{"formula": "HBr on hydroxylated monoclinic HfO2(001) with 7.6 bridging OH per nm²", "case": "coverage 0.95 per nm², reacted: split into Br (on Hf) and H (on O), 1 Br-H bond opened", "xc": "rev-vdW-DF2//r2SCAN+rVV10", "remark": "not checked against measurements; other products may be lower", "reactive adsorption energy from the gas (negative if exothermic) [eV]": -1.45}
{"formula": "MeCHO adsorbed on amorphous SiO2 with 4.1 Si-CH3 per nm²", "case": "coverage 0.69 per nm², reacted: C3H7O (with CH3 from the surface, on Si)", "xc": "RPBE-D3//r2SCAN+rVV10", "remark": "not checked against measurements; one small patch, and a learned potential made the glass; other products may be lower", "reactive adsorption energy from the gas (negative if exothermic) [eV]": -1.62}
{"formula": "B2H6 adsorbed on amorphous InGaZnO4 with 6.9 OH per nm²", "case": "coverage 0.86 per nm², reacted: split into B2H5 (on O) and H (on Ga), 1 B-H bond opened", "xc": "rev-vdW-DF2//r2SCAN+rVV10", "remark": "not checked against measurements; one small patch, and a learned potential made the glass; the surface is metastable, as it has a lower form; other products may be lower", "reactive adsorption energy from the gas (negative if exothermic) [eV]": -1.41}
{"formula": "adsorbed SiI4 on amorphous Al2O3 at an OH coverage of 7.2 groups per nm²", "case": "coverage 0.90 per nm², reacted: split into SiI3 (on O) and I (unbound), 1 I-Si bond opened", "xc": "RPBE-D3//r2SCAN+rVV10", "remark": "not checked against measurements; one small patch, and a learned potential made the glass; the surface is metastable, as it has a lower form; other products may be lower", "reactive adsorption energy from the gas (negative if exothermic) [eV]": -1.64}